Calculated properties

[HSE06 hybrid DFT] β-Si3N4, substitutional selenium on the nitrogen site, charge -2, spin 1/2, on the N site with 3 Si at a mean 1.74 Å, about C1 symmetry, nucleus: Si with 4 N at 1.70 to 1.75 Å, 5.51 Å from the atom with the most spin (remark: this charge is never the stable one): integrated spin magnetization in the atom's Voronoi volume = 0.004 electrons, PAW-sphere s spin population of the atom = 0.002 electrons, local p-channel spin population (PAW-sphere projection) = 0.002 electrons
[PBEsol ΔSCF on r2SCAN+rVV10 geometries] clean c-TaN(100) with a distorted structure, B atom (bonded to 4 H and B; one of 2 alike) of intact adsorbed B2H6, adsorbed at an areal density of 0.65/nm² (remark: its lab check passed, but had no case like this; the thin slab distorts; the surface is metastable, as it has a lower form; the slab is probably too thin, so it may be 0.4 eV off; at best metastable, as a reacted form is lower): B 1s BE (vs. E_F, one-point calibration to experiment) = 189.90 eV
[r2SCAN meta-GGA] amorphous oxide with a metal composition of In:Ga:Zn = 10:1:1, O atom (bonded to 4 In; 2.69 Å from the defect) at an O vacancy holding one H (charge -1; as H on metal; the missing O was bonded to 4 In; nearest metals In at 2.0 Å, In at 2.4 Å, Zn at 2.6 Å, In at 2.8 Å and In at 2.8 Å) (remark: not checked against measurements; a learned potential made the glass; it may ionize in a larger cell; metals trap two of the electrons, and in HSE06 such forms are almost never as stable as charge +1; includes a lasting rearrangement of the glass; without the cell's charged background, about 0.2 eV higher per unit of positive charge; with the core hole its sign may differ): initial-state ΔBE(O 1s) vs. the O mean in the defect-free film = 0.29 eV, O 1s BE shift (initial state only, same atom, defective minus pristine) = 0.19 eV
[DD-PBE0 on HSE06 geometries] HfO2 [Pca21, orthorhombic], substitutional tantalum on the hafnium site adjacent to substitutional strontium on the hafnium site, charge -2, spin 1/2, about C1 symmetry, nucleus: O with 3 Hf at 2.12 to 2.28 Å and 1 Ta at 2.15 Å, 2.15 Å from the atom with the most spin (remark: the electron may be partly the host's own): Fermi contact hyperfine coupling a_iso of ¹⁷O = 1.43 MHz, anisotropic part b of the ¹⁷O hyperfine interaction (A∥ = a_iso + 2b) = -3.37 MHz, ¹⁷O C_Q = -1.10 MHz, integrated spin magnetization in the atom's Voronoi volume = 0.039 electrons
[r2SCAN+rVV10] GeO2 (amorphous), reaction Ge-O + CH3OH → Ge-OCH3 + H-O of one molecule with one Ge-O bond, one typical site, d(Ge–O) = 1.76 Å, ∠Ge–O–Ge = 126°, attacked Ge coordination 4 O, leaving O coordination 2 Ge, molecule not yet present (remark: a learned potential made the glass): Bader charge on Ge at the site of attack = 2.48 e, Bader charge on the leaving O atom = -1.25 e
[harmonic transition-state theory on r2SCAN+rVV10//rev-vdW-DF2] HCOOH* → HCO* + OH* on N(CH3)2-precovered Mo(321) (3.6 N(CH3)2/nm²), A = 1.11 nm² (remark: the same calculation in rev-vdW-DF2 missed its lab check on clean surfaces' barriers; any barrier to entering the layer is left out; only an estimate, as no saddle converged): common logarithm of the reaction probability per surface collision from the gas phase at 300 °C, layer blocking not included = 0.0
[CCSD(T)//ωB97X-D3(BJ)] gaseous TaF4(NH2), name: amidotetrafluorotantalum (remark: not checked against measurements): ionization energy without geometry relaxation = 11.39 eV, adiabatic ionization potential = 10.04 eV, vertical electron affinity = 0.21 eV, adiabatic electron affinity EA_ad = 0.77 eV, vertical photodetachment energy of the anion = 1.38 eV
[rev-vdW-DF2] bare Ti(0001) surface, ordered monolayer of the phosphonic acid C8H19O3P (R-PO(OH)2 → RPO3H* + ½ H2, R = octyl) (remark: not checked against measurements; r2SCAN+rVV10's magnetism here may be an artefact; a small difference, which magnifies errors; at one density or more, without spin, though the layer may be magnetic; at one density or more, a packing with broken molecules is lower, so the layer may not last): ΔE_rxn per additional molecule for a coverage change from 3.85 to 4.49 nm⁻² (exothermic if negative) = -4.8 eV
[r2SCAN meta-GGA] c-BN, native boron interstitial, charge -1, Cs but nearly C2v symmetry, local vibrational mode: the 2nd highest of 3, mostly of atoms other than the defect's B: fractional contribution to the kinetic energy of the mode from one nitrogen atom located 1.32 Å from the defect boron = 0.54, fraction of the mode's kinetic energy on a nearby B atom (larger contribution of 2 such atoms) = 0.22, fractional contribution of a nearby boron atom to the kinetic energy of the mode (lesser of 2 such contributions) = 0.15, fractional contribution of the defect's boron atom to the kinetic energy of the mode = 0.03
[DFT-LDA] strontium and zirconium co-doped AlN, hexagonal BN-like polymorph with planarity enforced, 12.5% and 12.5% of cation sites respectively, stress-free, Al36Sr6Zr6N48 SQS supercell, one configuration (remark: the same calculation in HSE06 missed its lab check): calculated band gap E_g (counting any defect levels) = 1.7 eV
[RPBE ΔSCF on r2SCAN+rVV10 geometries] pristine (001) facet of C54-type TiSi2, C atom (bonded to H and 2 C; one of 4 alike) of intact adsorbed benzotriazole, adsorbed at an areal density of 0.64/nm² (remark: not checked against measurements; the thin slab distorts; the surface is metastable, as it has a lower form): core-level C 1s binding-energy shift (relative to C bonded to H and 2 C in gaseous benzotriazole, a mean over 4 such atoms, after adding the adsorbate-free surface's work function) = -2.08 eV
[r2SCAN meta-GGA] amorphous oxide with a metal composition of In:Ga:Zn = 5:1:6, O atom (bonded to 2 In and 2 Zn; 3.27 Å from the defect) at an O vacancy holding two H (charge +2; as one H on metal and a hydroxyl; the missing O was bonded to 4 Zn; nearest metals Zn at 1.9 Å, Zn at 1.9 Å, Zn at 2.0 Å, Zn at 2.0 Å and Ga at 3.6 Å) (remark: such values missed their lab check; a learned potential made the glass): electric quadrupole coupling constant C_Q of the O-17 nucleus = 1.47 MHz, quadrupolar asymmetry parameter η_Q = 0.22